First-principles data

(102)-oriented ordered AgIn0.5Ga0.5Se2 surface (space group I-4, #82), terminated by Se over Ag2InGaSe2, from the bulk band edges; r²SCAN+rVV10; E_vac − E_CBM 5.07 eV
(10-2)-oriented silver zinc phosphate surface (space group P2_1/c, #14), terminated by O over ZnO, from the bulk band edges; HSE06; E_vac − E_CBM 3.96 eV
(001)-oriented AgYBaSe3 surface (space group Cmcm, #63), terminated by half a plane of BaAgSe over Se, from the bulk band edges; r²SCAN+rVV10; E_vac − E_CBM 3.04 eV
(010)-oriented NaCaBe2B2O6F surface (space group Cc, #9), terminated by Be2O (out of Be2B2O2) over F, O, O, B2O (out of Be2B2O2) and O, from the bulk band edges; r²SCAN; E_vac − E_CBM 1.25 eV